Computed values

antifluorite magnesium germanide (Fm-3m, no. 225); HSE; theoretical band-gap energy: 0.52 eV [expt.: band gap = 0.55 eV (cubic)]
beta-PdCu, (110) face; r²SCAN; E_vac − EF: 5.03 eV
tetragonal Cu3ScS4 (I-42m, no. 121); r²SCAN; modulus of rigidity (G): 9 GPa; elastic modulus (E): 27 GPa
tetragonal RbWSbO6 (P4122, no. 91), temperature: 300; r²SCAN; LTC in the direction of easiest heat flow at 300 K from the phonon Boltzmann equation at the r2SCAN level: 2.18 W m-1 K-1; lattice contribution to the thermal conductivity at 300 K (directional average, single isotope per element, r2SCAN + BTE): 1.79 W m-1 K-1; r2SCAN BTE 4ph share of heat-carrying phonon scattering at T = 300 K: 13.0 %; phonon MFP at 50% of cumulative κL at 300 K from the Boltzmann transport equation with r2SCAN: 3.8 nm; κ_lat along the a axis at 300 K from the phonon Boltzmann equation in r2SCAN: 1.58 W m-1 K-1; BTE-calculated b-direction phonon thermal conductivity κph at 300 K in r2SCAN: 1.58 W m-1 K-1
tetragonal rubidium metaphosphate (P-421c, no. 114); r²SCAN; modulus of rigidity (G): 14 GPa; elastic modulus (E): 35 GPa
monoclinic Cu3OF4 (C2/c, no. 15), temperature: 300; HSE; relative contribution of four-phonon processes to the scattering of heat-carrying modes at 300 K, from the Boltzmann transport equation with HSE06: 14.8 %; MFP below which phonons contribute 50% of κ_lat at 300 K (HSE06, BTE): 14.1 nm
orthorhombic Cu2MgSe6 (Pnnm, no. 58); r²SCAN+rVV10; mean atomic volume: 20.5 Å³/atom
monoclinic AgAuSiSe3 (Cc, no. 9); HSE; theoretical lowest direct bandgap: 2.56 eV
Al3Si2 (Pmma), (013) surface; r²SCAN; E_vac − EF: 4.49 eV
triclinic Rb2Si4O9 (P-1, no. 2), temperature: 300; Boltzmann equation in PET-MAD, on a structure that the potential relaxed and DFT didn't; relative coherence contribution to the lattice thermal conductivity at 300 K (BTE, machine-learned potential): 36.60 %; relative contribution of four-phonon processes to the scattering of heat-carrying modes at 300 K, from the Boltzmann transport equation with a machine-learned potential: 22.9 %; thermal-conductivity-weighted median phonon mean free path at 300 K from the BTE with a machine-learning interatomic potential: 1.7 nm; phonon thermal conductivity along a at 300 K from the BTE with MLIP force constants: 1.92 W m-1 K-1; κ_lat along the b axis at 300 K from the phonon Boltzmann equation with a machine-learned potential: 0.70 W m-1 K-1; lattice thermal conductivity along [001] at 300 K obtained by solving the BTE with MLIP force constants: 0.98 W m-1 K-1
GaSbO4 (I41md); r²SCAN; r2SCAN full-QHA average linear CTE at 300 K: 5.0 ppm/°C; percentage of the positive CTE contribution offset by negative-Grüneisen modes at 300 K (r2SCAN): 1 %; phonon thermal conductivity divided by linear expansion coefficient at 300 K from r2SCAN: 5.14 MW/m
TiMo2 (P-3m1), (01-12) surface; r²SCAN+rVV10; E_vac − EF: 4.12 eV